Simulation summary

When CaAg2SiS4 (Pmn21, #31) is calculated with r²SCAN, the E_onset (α = 10 μm⁻¹) is 3.498 eV, the reflectivity R(λ = 589 nm) is 18.37 %, the refractive index at 589 nm is 2.500, the extinction coefficient at 589 nm is 0.000, the refractive index at 193 nm is 2.085 and the extinction coefficient at 193 nm is 1.384.
When Ti2PtNiSi2 (R3m) (+2.4% uniaxial strain along [11-20]) is calculated with GGA-PBEsol, the E_onset (α = 10 μm⁻¹) is 1.456 eV, the reflectivity R(λ = 589 nm) is 58.06 %, the refractive index at 589 nm is 5.430, the extinction coefficient at 589 nm is 3.232, the refractive index at 193 nm is 1.702 and the extinction coefficient at 193 nm is 2.547.
When RhAuO2 (R-3m, #166) (+1.8% [1-100]/[0001] shear strain) is calculated with SCAN0, the E_onset (α = 10 μm⁻¹) is 3.464 eV, the reflectivity R(λ = 589 nm) is 25.86 %, the refractive index at 589 nm is 3.070, the extinction coefficient at 589 nm is 0.000, the refractive index at 193 nm is 2.356 and the extinction coefficient at 193 nm is 2.266.
We ran GGA-PBEsol on B6NP5 (Pmm2) (+3% biaxial strain in the (001) plane) and found that its E_onset (α = 10 μm⁻¹) is 3.377 eV, its reflectivity R(λ = 589 nm) is 29.01 %, its refractive index at 589 nm is 3.332, its extinction coefficient at 589 nm is 0.088, its refractive index at 193 nm is 2.873 and its extinction coefficient at 193 nm is 3.555.
When thortveitite-type Mg2As2O7 (C2/m) is calculated with TPSS, the E_onset (α = 10 μm⁻¹) is 4.964 eV, the reflectivity R(λ = 589 nm) is 8.684 %, the refractive index at 589 nm is 1.836, the extinction coefficient at 589 nm is 0.000, the refractive index at 193 nm is 1.962 and the extinction coefficient at 193 nm is 0.494.
When AuNCO (Pm, #6) is calculated with r2SCAN+rVV10, the E_onset (α = 10 μm⁻¹) is 1.950 eV, the reflectivity R(λ = 589 nm) is 26.16 %, the refractive index at 589 nm is 2.965, the extinction coefficient at 589 nm is 0.585, the refractive index at 193 nm is 1.728 and the extinction coefficient at 193 nm is 1.724.
When YSiO (R-3m, #166) is calculated with evGW0@PBEsol, the E_onset (α = 10 μm⁻¹) is 2.257 eV, the reflectivity R(λ = 589 nm) is 32.81 %, the refractive index at 589 nm is 3.668, the extinction coefficient at 589 nm is 0.220, the refractive index at 193 nm is 1.536 and the extinction coefficient at 193 nm is 1.543.
We ran AK13 on BaCaCd4As4 (Cmmm) and found that its E_onset (α = 10 μm⁻¹) is 1.870 eV, its reflectivity R(λ = 589 nm) is 42.73 %, its refractive index at 589 nm is 4.529, its extinction coefficient at 589 nm is 1.031, its refractive index at 193 nm is 1.056 and its extinction coefficient at 193 nm is 2.140.
We ran HSE on Ca2AlTaO6 (Fm-3m) (on the lattice of Sr2AlTaO6) and found that its E_onset (α = 10 μm⁻¹) is 5.979 eV, its reflectivity R(λ = 589 nm) is 10.47 %, its refractive index at 589 nm is 1.957, its extinction coefficient at 589 nm is 0.000, its refractive index at 193 nm is 3.116 and its extinction coefficient at 193 nm is 0.675.
When Al8N2AsP3Sb2 (C2, #5) (keeping the Ga8N2AsP3Sb2 lattice) is calculated with GGA-PBEsol, the E_onset (α = 10 μm⁻¹) is 1.901 eV, the reflectivity R(λ = 589 nm) is 39.55 %, the refractive index at 589 nm is 4.213, the extinction coefficient at 589 nm is 0.838, the refractive index at 193 nm is 1.370 and the extinction coefficient at 193 nm is 2.480.
When Ba2KO6Br (R-3, #148) (keeping the KBa2O6I lattice) is calculated with HSE, the E_onset (α = 10 μm⁻¹) is 4.907 eV, the reflectivity R(λ = 589 nm) is 8.756 %, the refractive index at 589 nm is 1.841, the extinction coefficient at 589 nm is 0.000, the refractive index at 193 nm is 2.106 and the extinction coefficient at 193 nm is 0.008.
When Mg2PbCl6 (P-31m, #162) (+3.38% [1-100]/[11-20] shear strain) is calculated with GGA-PBEsol, the E_onset (α = 10 μm⁻¹) is 4.184 eV, the reflectivity R(λ = 589 nm) is 12.26 %, the refractive index at 589 nm is 2.078, the extinction coefficient at 589 nm is 0.000, the refractive index at 193 nm is 1.313 and the extinction coefficient at 193 nm is 0.778.
We ran GGA-PBEsol on tetragonal SnSrO3 (I4/mcm, #140) (external pressure of 6 GPa) and found that its E_onset (α = 10 μm⁻¹) is 3.825 eV, its reflectivity R(λ = 589 nm) is 13.48 %, its refractive index at 589 nm is 2.160, its extinction coefficient at 589 nm is 0.000, its refractive index at 193 nm is 2.646 and its extinction coefficient at 193 nm is 0.584.
We ran LAK on AlInIr2Ti2Mg2 (P-4m2, #115) (under biaxial strain of +1% in the (001) plane) and found that its E_onset (α = 10 μm⁻¹) is 1.601 eV, its reflectivity R(λ = 589 nm) is 57.15 %, its refractive index at 589 nm is 5.819, its extinction coefficient at 589 nm is 2.797, its refractive index at 193 nm is 1.444 and its extinction coefficient at 193 nm is 2.355.
We ran GGA-PBEsol on Mg2Hg2S3Te (Cm, #8) and found that its E_onset (α = 10 μm⁻¹) is 1.939 eV, its reflectivity R(λ = 589 nm) is 24.60 %, its refractive index at 589 nm is 2.850, its extinction coefficient at 589 nm is 0.545, its refractive index at 193 nm is 2.165 and its extinction coefficient at 193 nm is 1.752.
When HfO2 (phase not stated) is measured, the refractive index is 2.122 (at 589 nm). When cotunnite HfO2 (Pnma, #62) is calculated with BEEF-vdW, the E_onset (α = 10 μm⁻¹) is 5.061 eV, the reflectivity R(λ = 589 nm) is 17.40 %, the refractive index at 589 nm is 2.432, the extinction coefficient at 589 nm is 0.000, the refractive index at 193 nm is 3.207 and the extinction coefficient at 193 nm is 1.017.
We ran LAK on GaB3NPAs2 (Cm, #8) and found that its E_onset (α = 10 μm⁻¹) is 3.172 eV, its reflectivity R(λ = 589 nm) is 27.82 %, its refractive index at 589 nm is 3.230, its extinction coefficient at 589 nm is 0.075, its refractive index at 193 nm is 2.840 and its extinction coefficient at 193 nm is 2.857.
In the lab, SiO2 (P3221) shows a refractive index of 1.5442 (α-quartz, at 589.2 nm). When α-quartz SiO2 is calculated with r²SCAN, the E_onset (α = 10 μm⁻¹) is 8.415 eV, the reflectivity R(λ = 589 nm) is 4.536 %, the refractive index at 589 nm is 1.541, the extinction coefficient at 589 nm is 0.000, the refractive index at 193 nm is 1.669 and the extinction coefficient at 193 nm is 0.000.
We ran HSE12s on GaAlLa2O6 (R-3, #148) and found that its E_onset (α = 10 μm⁻¹) is 6.601 eV, its reflectivity R(λ = 589 nm) is 11.48 %, its refractive index at 589 nm is 2.025, its extinction coefficient at 589 nm is 0.000, its refractive index at 193 nm is 2.647 and its extinction coefficient at 193 nm is 0.026.
We ran GGA-PBEsol on CrCaO4 (Imma, #74) and found that its E_onset (α = 10 μm⁻¹) is 2.788 eV, its reflectivity R(λ = 589 nm) is 18.82 %, its refractive index at 589 nm is 2.533, its extinction coefficient at 589 nm is 0.000, its refractive index at 193 nm is 2.403 and its extinction coefficient at 193 nm is 1.292.
When ZrBaF6 (Fm-3m, #225) (under biaxial strain of -1.5% in the (110) plane) is calculated with HSE, the E_onset (α = 10 μm⁻¹) is 9.728 eV, the reflectivity R(λ = 589 nm) is 2.128 %, the refractive index at 589 nm is 1.342, the extinction coefficient at 589 nm is 0.000, the refractive index at 193 nm is 1.415 and the extinction coefficient at 193 nm is 0.000.
When AlBiTe (Pnma) is calculated with mBEEF, the E_onset (α = 10 μm⁻¹) is 1.939 eV, the reflectivity R(λ = 589 nm) is 38.98 %, the refractive index at 589 nm is 4.192, the extinction coefficient at 589 nm is 0.721, the refractive index at 193 nm is 1.110 and the extinction coefficient at 193 nm is 2.099.
We ran DSH on GaCl3 (P-1, #2) (external pressure of 2 GPa) and found that its E_onset (α = 10 μm⁻¹) is 7.453 eV, its reflectivity R(λ = 589 nm) is 7.433 %, its refractive index at 589 nm is 1.750, its extinction coefficient at 589 nm is 0.000, its refractive index at 193 nm is 2.007 and its extinction coefficient at 193 nm is 0.000.
When InAl3Ga2N6 (P1, #1) is calculated with HSE, the E_onset (α = 10 μm⁻¹) is 4.365 eV, the reflectivity R(λ = 589 nm) is 15.34 %, the refractive index at 589 nm is 2.287, the extinction coefficient at 589 nm is 0.000, the refractive index at 193 nm is 2.783 and the extinction coefficient at 193 nm is 0.616.
As measured, ZrPbO3 (Pbam) has a refractive index of 2.18 (at 589 nm, middle principal value). When ZrPbO3 (R-3c, #167) is calculated with revTPSS, the E_onset (α = 10 μm⁻¹) is 3.210 eV, the reflectivity R(λ = 589 nm) is 21.80 %, the refractive index at 589 nm is 2.752, the extinction coefficient at 589 nm is 0.000, the refractive index at 193 nm is 2.483 and the extinction coefficient at 193 nm is 2.058.
When TaCrSr2O6 (I4/m, #87) is calculated with evGW0@r2SCAN (remark: not the ground state), the E_onset (α = 10 μm⁻¹) is 5.500 eV, the reflectivity R(λ = 589 nm) is 12.65 %, the refractive index at 589 nm is 2.104, the extinction coefficient at 589 nm is 0.000, the refractive index at 193 nm is 2.490 and the extinction coefficient at 193 nm is 0.656.
Measurements on ScNa3F6 (β, P21/c) find a refractive index of 1.368 (at 589 nm, in the basal plane). When ScNa3F6 (Fm-3m, #225) is calculated with GGA-PBEsol, the E_onset (α = 10 μm⁻¹) is 7.178 eV, the reflectivity R(λ = 589 nm) is 3.072 %, the refractive index at 589 nm is 1.425, the extinction coefficient at 589 nm is 0.000, the refractive index at 193 nm is 1.665 and the extinction coefficient at 193 nm is 0.102.
When TiAg3F7 (R3m, #160) is calculated with r²SCAN, the E_onset (α = 10 μm⁻¹) is 2.773 eV, the reflectivity R(λ = 589 nm) is 12.09 %, the refractive index at 589 nm is 2.065, the extinction coefficient at 589 nm is 0.031, the refractive index at 193 nm is 1.883 and the extinction coefficient at 193 nm is 0.449.
When SnBa2O4 (Fddd, #70) is calculated with HSE, the E_onset (α = 10 μm⁻¹) is 5.152 eV, the reflectivity R(λ = 589 nm) is 8.666 %, the refractive index at 589 nm is 1.834, the extinction coefficient at 589 nm is 0.000, the refractive index at 193 nm is 1.931 and the extinction coefficient at 193 nm is 0.645.
We ran DD-r2SCANH+SOC on C5H3ClN2O2 (P1, #1) (external pressure of 4 GPa) and found that its E_onset (α = 10 μm⁻¹) is 4.727 eV, its reflectivity R(λ = 589 nm) is 10.07 %, its refractive index at 589 nm is 1.930, its extinction coefficient at 589 nm is 0.000, its refractive index at 193 nm is 2.067 and its extinction coefficient at 193 nm is 0.533.
In the lab, ZnSiP2 (I-42d) shows a refractive index of 3.31 (at 600 nm, in the basal plane, 300 K). When ZnSiP2 (Pna21, #33) is calculated with TASK, the E_onset (α = 10 μm⁻¹) is 3.441 eV, the reflectivity R(λ = 589 nm) is 26.17 %, the refractive index at 589 nm is 3.095, the extinction coefficient at 589 nm is 0.000, the refractive index at 193 nm is 2.222 and the extinction coefficient at 193 nm is 2.621.
We ran mTASK on Pb2P2O7 (C2/m, #12) and found that its E_onset (α = 10 μm⁻¹) is 6.207 eV, its reflectivity R(λ = 589 nm) is 7.017 %, its refractive index at 589 nm is 1.721, its extinction coefficient at 589 nm is 0.000, its refractive index at 193 nm is 2.239 and its extinction coefficient at 193 nm is 0.292.